Computed values

Calculations on electrons in BiAs2S4 (P1) with r²SCAN+SOC (remark: The undoped crystal's own electrons and holes change the coefficient by 10 μV/K or more up to 10¹⁸ per cm³ at 900 K, and the second set's often at heavier doping and lower temperature too. Those values hang on the gap, and on giving electrons and holes the same relaxation time. r2SCAN usually makes a gap too narrow. HSE06 gives these bands a gap of 1.36 eV) yield a Seebeck coefficient α for a doping density of 1e+18/cm³ at 600 K of -632 μV K⁻¹, a Seebeck coefficient α for a doping density of 1e+19/cm³ at 600 K of -434 μV K⁻¹, a Seebeck coefficient α for a doping density of 1e+20/cm³ at 600 K of -241 μV K⁻¹ and a Seebeck coefficient α for a doping density of 1e+21/cm³ at 600 K of -80 μV K⁻¹.
With DFT (r2SCAN), we obtain for monoclinic SnAs₂O₄ (P2₁/c) (calculated at 300 K) a 100 × F_cubic/F_harmonic at classical thermal displacements of 16, a percentage contribution of four-phonon processes to the scattering of heat-carrying phonons of 22 and a tunnelling contribution as a percentage of thermal conductivity of 26.